compound; symmetry; system; theory; remark; result
Cs4Ag2PBi; Amm2, no. 38; neutral silver vacancy, 32-atom supercell, referenced to the pure elements; HSE06; doubtful: it includes the strain energy of another functional's geometry; defect formation enthalpy ΔHf 1.5 eV
K2CuNbSe4; Fddd, no. 70; (010) facet, 6.7 Å slab; HISS; -; calculated VBM–CBM gap 2.8 eV